We ran r²SCAN+D3(BJ)-ATM on a neutral S-on-Ga antisite (next to 1 Ga, 2 S and 1 Se) in a sheet of Ga2SeS (32-atom cell) and found that its net spin magnetic moment per cell is 1 μB and its largest atomic spin magnetic moment is 0.426 μB.

We ran DFT (LDA) on Sb substituting for Si in CaAlSiO4F (space group C2/c) (1 in 4) and found that its net spin magnetic moment per cell is 1 μB and its largest atomic spin magnetic moment is 0.288 μB.

When the Mg_i[0] defect in MgGeNb2O8 (space group Cm, no. 8) (36 atoms/cell) is calculated with mBEEF, the net spin magnetic moment per cell is 2 μB and the largest atomic spin magnetic moment is 0.735 μB.

When the Li_Be defect in beryllium diphosphide (BeP2) (space group P4_12_12, no. 92) (1 out of 16) is calculated with DFT-HSE06 (remark: doubtful), the net spin magnetic moment per cell is 0.000 μB and the largest atomic spin magnetic moment is 0.000 μB.

When Sb substituting for Te (10-fold site) in La2STe2 (space group Cmc21) (1 in 12) is calculated with DFT (LDA), the net spin magnetic moment per cell is 1 μB and the largest atomic spin magnetic moment is 0.568 μB.

When a neutral Zn vacancy in Zn2TiO4 (space group Fd-3m) (28-atom cell) is calculated with r²SCAN+rVV10, the net spin magnetic moment per cell is 1.999 μB and the largest atomic spin magnetic moment is 0.142 μB.

We ran DFT-r2SCAN on the F_O defect (site 1 of 2) in CaZn2TeO6 (space group R3, no. 146) (1 out of 24) and found that its net spin magnetic moment per cell is 1 μB and its largest atomic spin magnetic moment is 0.192 μB.

We ran r²SCAN+D3(BJ) on the P_O defect in anticotunnite lithia (12.5% P-doped) and found that its net spin magnetic moment per cell is 1 μB and its largest atomic spin magnetic moment is 0.325 μB.

When the S_As[0] defect in AgCu2AsS4 (space group I-42m, no. 121) (40 atoms/cell) is calculated with DFT-PBEsol (remark: doubtful: the moment doesn't fit the electron count, so bands are partly filled on this k-mesh), the net spin magnetic moment per cell is 0.755 μB and the largest atomic spin magnetic moment is 0.069 μB.

When the Ra_La defect (6-fold site) in La3AgO6 (space group P2/m, no. 10) (1 out of 12) is calculated with DFT-PBEsol (remark: doubtful: the moment doesn't fit the electron count, so bands are partly filled on this k-mesh), the net spin magnetic moment per cell is 0.807 μB and the largest atomic spin magnetic moment is 0.084 μB.

We ran DFT-PBEsol on the V_Mn[0] defect in cotunnite-type manganese difluoride (24 atoms/cell) (remark: not the ground state) and found that its net spin magnetic moment per cell is 33 μB and its largest atomic spin magnetic moment is 4.305 μB.

When a neutral O interstitial in Fr2NaFeCl6 (space group Fm-3m) (30-atom cell) is calculated with DFT-PBEsol, the net spin magnetic moment per cell is 17 μB and the largest atomic spin magnetic moment is 3.894 μB.

We ran DFT (LDA) on the Sb_Te defect (4-fold site) in Tl2SnTe5 (space group Fmmm, no. 69) (1 out of 20) (remark: doubtful: the moment doesn't fit the electron count, so bands are partly filled on this k-mesh) and found that its net spin magnetic moment per cell is 0.554 μB and its largest atomic spin magnetic moment is 0.230 μB.

When the Ba_K defect in K2B2S7 (space group P-1, no. 2) (1 out of 8) is calculated with r²SCAN+D4, the net spin magnetic moment per cell is 1 μB and the largest atomic spin magnetic moment is 0.244 μB.

We ran HSE03 on the Vac_Br[0] defect in RbMnVBr6 (space group P312, no. 149) (27 atoms/cell) and found that its net spin magnetic moment per cell is 22 μB and its largest atomic spin magnetic moment is 4.638 μB.

When the V_Cr[0] defect in MgCr2Te4 (space group Fd-3m, no. 227) (28 atoms/cell) is calculated with r²SCAN+rVV10 (remark: doubtful: the moment doesn't fit the electron count, so bands are partly filled on this k-mesh), the net spin magnetic moment per cell is 18.12 μB and the largest atomic spin magnetic moment is 3.306 μB.

We ran DFT-PBEsol on a neutral Sb vacancy (site 3 of 3) in Al4AsSb3 (space group I-42m) (32-atom cell) (remark: doubtful) and found that its net spin magnetic moment per cell is 0.333 μB and its largest atomic spin magnetic moment is 0.045 μB.

When the Rh_Sr defect (17-fold site) in beta-distrontium silicate (space group P2_1/c, no. 14) (1 out of 8) is calculated with PBEsol+SOC, the net spin magnetic moment per cell is 2.983 μB, the largest atomic spin magnetic moment is 2.150 μB and the max. abs. orbital moment on a single atom is 0.394 μB.

We ran PBEsol+D3 on the Hg_Ag defect in AuAgC4N4 (space group P2/c, no. 13) (1 out of 4) and found that its net spin magnetic moment per cell is 1 μB and its largest atomic spin magnetic moment is 0.525 μB.

We ran r²SCAN+rVV10 on the V_In[0] defect in Cs2InF5 (space group P4/mmm, no. 123) (32 atoms/cell) and found that its net spin magnetic moment per cell is 3 μB and its largest atomic spin magnetic moment is 0.702 μB.

When Cl substituting for S (site 1 of 4) in CsCr5S8 (space group C2/m) (12.5% Cl) is calculated with DFT-r2SCAN (remark: not the ground state), the net spin magnetic moment per cell is 16 μB and the largest atomic spin magnetic moment is 3.213 μB.

When the P_O defect (2-fold site) in MgVO3 (space group Cmcm, no. 63) (1 out of 18) is calculated with DFT-r2SCAN, the net spin magnetic moment per cell is 5 μB and the largest atomic spin magnetic moment is 0.805 μB.

When the C_N defect in PNO (space group P3_2, no. 145) (16.7% C-doped) is calculated with DFT (LDA), the net spin magnetic moment per cell is 1 μB and the largest atomic spin magnetic moment is 0.357 μB.

When a neutral Sc-on-V antisite in ScZnVO4 (space group Imma) (28-atom cell) is calculated with DFT-HSE06, the net spin magnetic moment per cell is 6 μB and the largest atomic spin magnetic moment is 1.641 μB.